LAK on r2SCAN geometries gives an O atom (bonded to 2 In and 2 Ga; to 1 In and 2 Ga without the defect; 3.08 Å from the defect) at interstitial H (charge -1; as a hydroxyl; nearest metals In at 2.6 Å, In at 2.7 Å, In at 2.7 Å, In at 2.8 Å and In at 2.9 Å) in amorphous In-Ga-Zn oxide (In:Ga:Zn = 2:3:1) (remark: such values missed their lab check; a learned potential made the glass; it may ionize in a larger cell; metals trap two of the electrons, and in HSE06 such forms are almost never as stable as charge +1; includes a lasting rearrangement of the glass) a ¹⁷O quadrupole coupling C_Q (eQV_zz/h) of 3.04 MHz.

DFT-r2SCAN gives an O atom (bonded to 3 Ga and 1 Zn; to 3 Ga without the defect; 2.86 Å from the defect) at an O vacancy holding two H (charge 0; as two H on metals; the missing O was bonded to 3 Ga; nearest metals Ga at 1.9 Å, Ga at 2.1 Å, Ga at 2.6 Å, Ga at 3.0 Å and Ga at 3.4 Å) in amorphous oxide of Ga and Zn in the atomic ratio 5:1 (remark: such values missed their lab check; a learned potential made the glass) a ¹⁷O quadrupole coupling C_Q (eQV_zz/h) of -3.51 MHz and an asymmetry ηQ of the quadrupole coupling tensor of 0.41.

HSE06 on r2SCAN geometries predicts that an O atom (bonded to 3 Ga; 2.98 Å from the defect) at an O vacancy (charge +2; the missing O was bonded to 4 Ga; nearest metals Ga at 2.2 Å, Ga at 2.3 Å, Ga at 3.1 Å, Ga at 3.1 Å and Ga at 3.1 Å) in amorphous oxide of In and Ga in the atomic ratio 1:5 (remark: such values missed their lab check; a learned potential made the glass; includes a lasting rearrangement of the glass) has a ¹⁷O quadrupole coupling C_Q (eQV_zz/h) of 6.43 MHz.

LAK on r2SCAN geometries predicts that an O atom (bonded to 2 In and 1 Ga; 3.58 Å from the defect) at interstitial H (charge +1; as a hydroxyl; nearest metals In at 2.5 Å, Zn at 2.5 Å, Zn at 2.8 Å, In at 2.9 Å and In at 3.0 Å) in amorphous InGaZnO_x (In/Ga/Zn molar ratio 3/2/1) (remark: such values missed their lab check; a learned potential made the glass) has a ¹⁷O quadrupole coupling C_Q (eQV_zz/h) of 4.61 MHz.